Computed values

Within transition-state theory on r2SCAN+rVV10, one Cl$_2$ molecule on freestanding O-doped porous graphene (pore of one missing six-atom ring, 6 substitutional O atoms at the rim) (remark: not checked against measurements; rough, by a factor of ten or more; no tunnelling) is found to have a log10 of the through-sheet barrier-crossing rate (s⁻¹ per pore, from the gas phase at 1 bar, 25 °C) of -2.9, a log10(prefactor/s⁻¹) for single-pore barrier crossing from the gas (p = 1 bar, T = 25 °C) of 4.1, a log10 of the through-sheet barrier-crossing rate (s⁻¹ per pore, from the gas phase at 1 bar, 400 °C) of 1.5 and a log10(prefactor/s⁻¹) for single-pore barrier crossing from the gas (p = 1 bar, T = 400 °C) of 4.6.